| compound | symmetry | method | remark | energy of mixing ΔE$_{mix}$ (reference states: VW$_3$ and NbW$_3$, both in space group Fm$\bar{3}$m) [meV/atom] |
|---|---|---|---|---|
| Nb2VW9 | Immm | BLYP | doubtful: it includes the strain energy of another functional's geometry | 7.903 |